Simulation summary

w-aluminum nitride, Sc incorporated on the Al sublattice paired with Ti incorporated on the Al sublattice, charge -1, spin 1, about Cs symmetry, nucleus: Al with 4 N at 1.81 to 1.91 Å, 3.18 Å from the atom with the most spin, mean of 2 alike / r2SCAN on HSE06 geometries / quadrupole coupling eQVzz/h of ²⁷Al: -3.88 MHz / net spin on the atom (in its Voronoi cell): 0.010 electrons